Calculated properties

Ag2H6N2IBr (space group Pm); HSE03; theoretical energy band gap: 3.08 eV